| compound | symmetry | method | remark | result |
|---|---|---|---|---|
| MnAs2O4 | P21/c | r2SCAN+U+rVV10 | - | max. atomic moment 4.04 Bohr magnetons; μ_0M_s 0.00 T; energetic preference for ferromagnetism over the lowest-lying alternative ordering -58 meV per magnetic atom |
| La3TiO6 | Cmc21 | r2SCAN+U+rVV10 | the magnetic order is undecided | max. atomic moment 0.60 Bohr magnetons; μ_0M_s 0.07 T; energetic preference for ferromagnetism over the lowest-lying alternative ordering 0.0 meV per magnetic atom |
| GeMo31O47N | P1 | r2SCAN+U | - | max. atomic moment 1.71 Bohr magnetons; μ_0M_s 0.04 T |
| NiAl4GeO9 | P-1 | r2SCAN+U | - | max. atomic moment 1.67 Bohr magnetons; μ_0M_s 0.00 T; energetic preference for ferromagnetism over the lowest-lying alternative ordering -1 meV per magnetic atom |
| CsV7O16 | P-4 | r²SCAN | the magnetic order is undecided | max. atomic moment 0.80 Bohr magnetons; μ_0M_s 0.10 T; Fermi-level spin polarization magnitude 57 %; energetic preference for ferromagnetism over the lowest-lying alternative ordering 2.5 meV per magnetic atom |
| K6FeW2O12 | C2/m | r2SCANh | - | max. atomic moment 1.37 Bohr magnetons; μ_0M_s 0.00 T; energetic preference for ferromagnetism over the lowest-lying alternative ordering -2 meV per magnetic atom |
| Lu5Ge3 | Pnma | r²SCAN | the magnetic order is undecided | max. atomic moment 0.05 Bohr magnetons; μ_0M_s 0.04 T; Fermi-level spin polarization magnitude 16 %; energetic preference for ferromagnetism over the lowest-lying alternative ordering 1 meV per magnetic atom |
| PaCo5 | F-43m | r²SCAN | - | max. atomic moment 1.86 Bohr magnetons; μ_0M_s 0.91 T; Fermi-level spin polarization magnitude 84 % |
| Y10Pt5Sn | P4/nbm | r²SCAN | the magnetic order is undecided | max. atomic moment 0.05 Bohr magnetons; μ_0M_s 0.03 T; Fermi-level spin polarization magnitude 2 % |
| Sr8MgGe4Ta3O24 | Pm-3m | r²SCAN | the magnetic order is undecided | max. atomic moment 0.13 Bohr magnetons; μ_0M_s 0.02 T; Fermi-level spin polarization magnitude 99 % |
| Hf3S4 | P63/mmc | r²SCAN | the magnetic order is undecided | max. atomic moment 0.23 Bohr magnetons; μ_0M_s 0.00 T; Fermi-level spin polarization magnitude 0.00 %; energetic preference for ferromagnetism over the lowest-lying alternative ordering -5 meV per magnetic atom |
| MnPtAu | Imm2 | r²SCAN | - | max. atomic moment 4.07 Bohr magnetons; μ_0M_s 0.00 T; Fermi-level spin polarization magnitude 0.00 %; energetic preference for ferromagnetism over the lowest-lying alternative ordering -80 meV per magnetic atom |